At the DFT (PBEsol) level, Cu₃Ga₃S₂O₄ in P1̄ shows an energy of mixing from CuGaO2 and CuGaS2 in the R-3m structure of 71.20 meV/atom and a hole mass (harmonic mean over directions) of 2.183 m_e.